Crystal, System, Theory, Remark, Ga 1s BE shift (initial state only) vs. mean Ga BE of the defect-free film [eV], Initial-state chemical shift of the Ga 1s XPS binding energy from the same atom's defect-free value [eV]
glassy InGaZnO4, "Ga atom (bonded to 6 O; to 5 O without the defect; 3.49 Å from the defect) at an O vacancy holding one H (charge -1; as H on metal; the missing O was bonded to 3 In and 1 Zn; nearest metals Zn at 1.5 Å, Zn at 1.7 Å, Zn at 1.8 Å, Zn at 2.4 Å and Zn at 3.2 Å)", r2SCAN, "not checked against measurements; a learned potential made the glass; metals trap two of the electrons, and in HSE06 such forms are almost never as stable as charge +1; includes a lasting rearrangement of the glass; without the cell's charged background, about 0.2 eV higher per unit of positive charge; with the core hole its sign may differ", 0.27, -0.02